Calculated properties

Q: What does r2SCAN and HSE06 give for Eu3(BO3)2 (space group No. 15)?
A: The strongest IR peak position is 1206 cm-1, the IR intensity of the most intense mode is 1989 km/mol, the infrared intensity sum is 8245 km/mol and the wavenumber of the highest-lying longitudinal polar phonon is 1334 cm-1.

Q: What does DFT-r2SCAN give for Y2GaSbO7 (space group No. 74)?
A: The strongest IR peak position is 347 cm-1, the IR intensity of the most intense mode is 1514 km/mol, the infrared intensity sum is 8718 km/mol and the wavenumber of the highest-lying longitudinal polar phonon is 773 cm-1.

Task: estimate the DFT-r2SCAN result for CuAuGa2S4 (space group I-4).
Answer: strongest IR peak position 313 cm-1, IR intensity of the most intense mode 785 km/mol, infrared intensity sum 2244 km/mol and wavenumber of the highest-lying longitudinal polar phonon 389 cm-1

Task: estimate the DFT-r2SCAN result for NbCoGe (space group No. 216).
Answer: strongest IR peak position 280 cm-1, IR intensity of the most intense mode 2406 km/mol, infrared intensity sum 2409 km/mol and wavenumber of the highest-lying longitudinal polar phonon 349 cm-1